First-principles data

Formula & Symmetry & Theory & Result \\
\hline
rhombohedral Fe5NiAl4 & R3m & r²SCAN & largest site-resolved magnetic moment 2.77 μ_B; spontaneous magnetization 0.00 T; spin polarization ratio at the Fermi energy (absolute value) 0.00 % \\
CmBN2 & R-3c & r²SCAN & largest site-resolved magnetic moment 6.47 μ_B; spontaneous magnetization 0.00 T; min(E_non-FM) − E_FM -30 meV per magnetic atom \\